First-principles data

* monoclinic CaSiO₃ (space group C2/m): r2SCAN second-order elastic constant C11 141 GPa, second-order elastic constant C12 58.5 GPa, second-order elastic constant C13 34.0 GPa, second-order elastic constant C22 218 GPa, second-order elastic constant C23 42.6 GPa, second-order elastic constant C33 171 GPa